DFT results

When Ir3Si (space group Fm-3m) is calculated with SCAN+rVV10, the electronic DOS in a window of about ±0.2 eV centered on the Fermi energy is 1.191 states/eV per atom and the Fermi-surface average of vF is 2.573 10⁵ m/s.
When MoWNbSe₆ (space group No. 8) (under biaxial strain of -3% in the (010) plane, other dimensions fixed) is calculated with HSE12, the electronic DOS in a window of about ±0.2 eV centered on the Fermi energy is 0.296 states/eV per atom.
When ordered Ta₀.₅Nb₀.₅Mo (space group No. 47) (under biaxial strain of -3% in the (010) plane, other dimensions fixed) is calculated with WC, the electronic DOS in a window of about ±0.2 eV centered on the Fermi energy is 0.609 states/eV per atom and the Fermi-surface average of vF is 7.413 10⁵ m/s.
When OsF6 (space group P-31m) is calculated with rev-vdW-DF2, the electronic DOS in a window of about ±0.2 eV centered on the Fermi energy is 0.915 states/eV per atom, the spin polarization near EF is 100 % and the maximum atom-resolved spin moment is 1.392 μ_B.
When Ga₂Ru₃Mo₃ (space group No. 160) is calculated with r2SCAN-L (remark: doubtful: the average over energy may be far from the value at the Fermi level itself, and can even change the other way), the electronic DOS in a window of about ±0.2 eV centered on the Fermi energy is 0.413 states/eV per atom.
We ran LAK on MgHf₄C₂As (space group No. 187) and found that its electronic DOS in a window of about ±0.2 eV centered on the Fermi energy is 0.480 states/eV per atom.
We ran DFT (PBEsol) on GaAgZr (space group No. 189) and found that its electronic DOS in a window of about ±0.2 eV centered on the Fermi energy is 0.368 states/eV per atom, its shear modulus (VRH average) is 48.59 GPa, its polycrystalline Young's modulus (Hill) is 129.1 GPa, its C11 is 179.9 GPa, its C12 is 90.69 GPa and its C13 is 105.7 GPa.
We ran TPSS on TiNbCo6 (space group Fm-3m) and found that its electronic DOS in a window of about ±0.2 eV centered on the Fermi energy is 0.979 states/eV per atom.
We ran HSE06 hybrid DFT on Sc5GaTe4 (space group I4/m) and found that its electronic DOS in a window of about ±0.2 eV centered on the Fermi energy is 0.359 states/eV per atom.
When PbHgTe2 (space group Amm2) (at 4 GPa) is calculated with r2SCAN+rVV10, the electronic DOS in a window of about ±0.2 eV centered on the Fermi energy is 0.395 states/eV per atom and the Fermi-surface average of vF is 5.007 10⁵ m/s.
When FeCl₂F₆ (space group No. 148) (at 6 GPa) is calculated with LDA+U, the electronic DOS in a window of about ±0.2 eV centered on the Fermi energy is 0.554 states/eV per atom, the spin polarization near EF is 93.51 % and the maximum atom-resolved spin moment is 2.665 μ_B.
When CeCu2Pb2 (space group I4/mmm) is calculated with HSE06 hybrid DFT (remark: doubtful: the cells may be in different spin or electronic states, so their differences needn't come from the stated change), the electronic DOS in a window of about ±0.2 eV centered on the Fermi energy is 0.258 states/eV per atom.
When Ta₃W₂Nb₄ (space group No. 164) (using the Nb₄W₂Mo₃ cell parameters) is calculated with DFT (PBEsol) (remark: doubtful), the electronic DOS in a window of about ±0.2 eV centered on the Fermi energy is 0.926 states/eV per atom.
We ran MS0 on BaRh3Sn2 (space group P6/mmm) and found that its electronic DOS in a window of about ±0.2 eV centered on the Fermi energy is 0.338 states/eV per atom.
When Al₄Pd₅Y (space group No. 123) (using the ScPd₅Al₄ cell parameters) is calculated with DFT-LDA (remark: doubtful), the electronic DOS in a window of about ±0.2 eV centered on the Fermi energy is 0.381 states/eV per atom.
When TiSiP (space group P4/nmm) is calculated with HSE06 hybrid DFT, the electronic DOS in a window of about ±0.2 eV centered on the Fermi energy is 0.260 states/eV per atom.